First-principles data

* Ge (germanium) [Fd-3m], B_Ge at the 30° Shockley partial, Burgers vector 1/6⟨112⟩, line along ⟨110⟩, glide plane (111), core structure: glide set, with its core atoms paired along the line, one defect per 16.1 Å of line: HSE06 on r²SCAN geometries (remark: the same calculation in r2SCAN missed its lab check in Si; an electronic state is unsure) dislocation binding energy of the defect with charge -1, positive if attractive 0.25 eV
* reaction Mo(N(CH3)2)* + H* → Mo* + HN(CH3)2* on Si-terminated Mo3Si(110): r²SCAN+rVV10//rev-vdW-DF2 (remark: the same calculation in rev-vdW-DF2 missed its lab check; the saddle is only one stage's, and another may be higher; DFT didn't follow the whole path) ΔE‡ from the separately adsorbed reactants 1.56 eV
* Mo(C2H5)F4 adsorbed on Mo(110): rev-vdW-DF2 (remark: some starts fell apart, so it may be short-lived) d_min(Mo_ads-Mo_surf) 2.51 Å, minimum adsorbate–surface C–Mo distance 2.31 Å, minimum adsorbate–surface H–Mo distance 2.01 Å, minimum adsorbate–surface F–Mo distance 2.10 Å, Mo–C bond distance in the adsorbate 2.53 Å, C–H bond distance in the adsorbate 1.16 Å
* monoclinic gallium(III) oxide, C–C complex (C_O–C_O), charge -1, spin 1/2, on the O site with 3 Ga at a mean 1.87 Å and the O site with 3 Ga at a mean 1.87 Å, about C2h symmetry, nucleus: O with 3 Ga at 1.83 to 1.95 Å, 3.13 Å from the atom with the most spin, mean of 4 alike: HSE06 smallest-magnitude principal value of the ¹⁷O hyperfine tensor -9.53 MHz, oxygen-17 hyperfine interaction tensor eigenvalue with the middle absolute value -9.63 MHz, principal component of A(¹⁷O) with the largest absolute value -19.1 MHz, A_iso^core(¹⁷O) 2.34 MHz